Calculated properties

am-InGaZnO<sub>4</sub>, Ga atom (neighbours O at 1.83, 1.86, 1.87 and 2.16 Å; nearest metal Zn at 2.70 Å; 1.83 Å from the defect) at an O vacancy (charge +1; the missing O was bonded to 1 Ga and 2 Zn; nearest metals Zn at 1.8 Å, Ga at 1.8 Å, Zn at 2.3 Å, Zn at 2.6 Å and Zn at 3.2 Å)
functional: r²SCAN
remark: not checked against measurements; a learned potential made the glass; it may ionize in a larger cell; this method's Ga and In couplings were 30 to 70% too small in two measured radicals; the isotropic part lacks core polarization; this form is never the stable one in HSE06
isotropic ⁶⁹Ga hyperfine coupling: 742 MHz
principal ⁶⁹Ga hyperfine value (smallest in size): 708 MHz
principal ⁶⁹Ga hyperfine value (middle in size): 709 MHz
principal ⁶⁹Ga hyperfine value (largest in size): 810 MHz

Ga-Zn-O in the amorphous phase (Ga:Zn at. ratio 2:1), Ga atom (neighbours O at 1.85, 1.90, 1.94, 1.97 and 2.08 Å; nearest metal Ga at 2.91 Å; 5.39 Å from the defect) at an O vacancy (charge +1; the missing O was bonded to 2 Ga and 2 Zn; nearest metals Ga at 2.2 Å, Ga at 2.3 Å, Zn at 2.4 Å, Zn at 2.6 Å and Ga at 3.5 Å)
functional: HSE06 on r2SCAN geometries
remark: not checked against measurements; a learned potential made the glass; this method's Ga and In couplings were 30 to 70% too small in two measured radicals; the isotropic part lacks core polarization; this form is never the stable one in HSE06
isotropic ⁶⁹Ga hyperfine coupling: 41.6 MHz
principal ⁶⁹Ga hyperfine value (smallest in size): 40.2 MHz
principal ⁶⁹Ga hyperfine value (middle in size): 40.4 MHz
principal ⁶⁹Ga hyperfine value (largest in size): 44.4 MHz

am-Ga<sub>2</sub>O<sub>3</sub>, Ga atom (neighbours O at 1.83, 1.85 and 1.94 Å; nearest metal Ga at 3.06 Å; 1.91 Å from the defect) with the most spin in its sphere at an O vacancy (charge +1; the missing O was bonded to 3 Ga; nearest metals Ga at 1.9 Å, Ga at 2.2 Å, Ga at 2.6 Å, Ga at 2.7 Å and Ga at 2.9 Å)
functional: r²SCAN
remark: not checked against measurements; a learned potential made the glass; this method's Ga and In couplings were 30 to 70% too small in two measured radicals; the isotropic part lacks core polarization; this form is never the stable one in HSE06
isotropic ⁶⁹Ga hyperfine coupling: 2946 MHz
principal ⁶⁹Ga hyperfine value (smallest in size): 2876 MHz
principal ⁶⁹Ga hyperfine value (middle in size): 2877 MHz
principal ⁶⁹Ga hyperfine value (largest in size): 3084 MHz

non-crystalline In–Ga–Zn oxide with [In]:[Ga]:[Zn] = 1:3:2, Ga atom (neighbours O at 1.83, 1.88, 1.95 and 2.07 Å; nearest metal Ga at 2.99 Å; 1.67 Å from the defect) at an O vacancy (charge +1; the missing O was bonded to 3 Ga; nearest metals Ga at 1.7 Å, Ga at 1.7 Å, Zn at 3.1 Å, Ga at 3.3 Å and Zn at 3.3 Å)
functional: LAK on r2SCAN geometries
remark: not checked against measurements; a learned potential made the glass; the isotropic part lacks core polarization; this form is never the stable one in HSE06
isotropic ⁶⁹Ga hyperfine coupling: 259 MHz
principal ⁶⁹Ga hyperfine value (smallest in size): 232 MHz
principal ⁶⁹Ga hyperfine value (middle in size): 233 MHz
principal ⁶⁹Ga hyperfine value (largest in size): 312 MHz

amorphous In-Ga-Zn oxide (In:Ga:Zn = 1:4:1), Ga atom (neighbours O at 1.86, 1.88, 2.14, 2.14 and 2.33 Å; nearest metal Ga at 2.68 Å; 3.41 Å from the defect) at an O vacancy holding one H (charge 0; as H on metal; the missing O was bonded to 2 Ga; nearest metals Ga at 1.8 Å, Ga at 2.5 Å, Zn at 2.7 Å, Ga at 2.8 Å and Zn at 3.0 Å)
functional: HSE06 on r2SCAN geometries
remark: not checked against measurements; a learned potential made the glass; this method's Ga and In couplings were 30 to 70% too small in two measured radicals; the isotropic part lacks core polarization; this form is never the stable one in HSE06
isotropic ⁶⁹Ga hyperfine coupling: 626 MHz
principal ⁶⁹Ga hyperfine value (smallest in size): 598 MHz
principal ⁶⁹Ga hyperfine value (middle in size): 603 MHz
principal ⁶⁹Ga hyperfine value (largest in size): 676 MHz

Ga-Zn-O in the amorphous phase (Ga:Zn at. ratio 1:1), Ga atom (neighbours O at 1.84, 1.84, 1.86 and 1.89 Å; nearest metal Ga at 3.04 Å; 4.73 Å from the defect) at an O vacancy (charge +1; the missing O was bonded to 2 Ga and 1 Zn; nearest metals Ga at 1.9 Å, Ga at 1.9 Å, Ga at 3.5 Å, Ga at 3.6 Å and Zn at 3.6 Å)
functional: r²SCAN
remark: not checked against measurements; a learned potential made the glass; the structure isn't a minimum in HSE06; this method's Ga and In couplings were 30 to 70% too small in two measured radicals; the isotropic part lacks core polarization; this form is never the stable one in HSE06
isotropic ⁶⁹Ga hyperfine coupling: 52.7 MHz
principal ⁶⁹Ga hyperfine value (smallest in size): 49.1 MHz
principal ⁶⁹Ga hyperfine value (middle in size): 49.4 MHz
principal ⁶⁹Ga hyperfine value (largest in size): 59.7 MHz

Ga-Zn-O in the amorphous phase (Ga:Zn at. ratio 1:5), Ga atom (neighbours O at 1.82, 1.86, 1.86 and 1.91 Å; nearest metal Zn at 2.82 Å; 2.09 Å from the defect) at an O vacancy (charge +1; the missing O was bonded to 2 Ga and 1 Zn; nearest metals Ga at 1.6 Å, Zn at 1.8 Å, Ga at 2.1 Å, Zn at 3.4 Å and Zn at 3.4 Å)
functional: LAK on r2SCAN geometries
remark: not checked against measurements; a learned potential made the glass; the isotropic part lacks core polarization; this form is never the stable one in HSE06
isotropic ⁶⁹Ga hyperfine coupling: -32.0 MHz
principal ⁶⁹Ga hyperfine value (smallest in size): -31.3 MHz
principal ⁶⁹Ga hyperfine value (middle in size): -31.9 MHz
principal ⁶⁹Ga hyperfine value (largest in size): -32.8 MHz

amorphous Ga-Zn oxide (Ga:Zn = 5:1), Ga atom (neighbours O at 1.80, 1.88 and 1.88 Å; nearest metal Ga at 2.67 Å; 1.84 Å from the defect) with the most spin in its sphere at an O vacancy holding one H (charge 0; as H on metal; the missing O was bonded to 3 Ga; nearest metals Ga at 1.5 Å, Ga at 1.8 Å, Ga at 2.1 Å, Ga at 3.2 Å and Ga at 3.7 Å)
functional: r²SCAN
remark: not checked against measurements; a learned potential made the glass; this method's Ga and In couplings were 30 to 70% too small in two measured radicals; the isotropic part lacks core polarization; this form is never the stable one in HSE06
isotropic ⁶⁹Ga hyperfine coupling: 1605 MHz
principal ⁶⁹Ga hyperfine value (smallest in size): 1533 MHz
principal ⁶⁹Ga hyperfine value (middle in size): 1535 MHz
principal ⁶⁹Ga hyperfine value (largest in size): 1746 MHz